GFN1-xTB (tight binding) gives tetragonal Al3PAs2 (I-4m2) (uniaxial strain ε = -2.25% along [100]) an energy relative to the unstrained cell of 3.156 meV/atom and a uniaxial stress, positive in tension of -2.129 GPa.

hybrid DFT (HSE06) gives a sheet of Zr3SnS8 an ionization energy of 7.1 eV.

DFT (LDA) predicts that trigonal Ga3InSe3S (P3m1) (+1.6% (0001) biaxial strain) has an energy relative to the unstrained cell of 3.982 meV/atom and a mean in-plane stress, positive in tension of 1.631 GPa.

DFT-PBE predicts that trigonal LuYLa2O6 (P3m1) (+1% [0001] uniaxial strain, lateral dimensions fixed) has an energy relative to the unstrained cell of 0.483 meV/atom and a uniaxial stress, positive in tension of 1.366 GPa.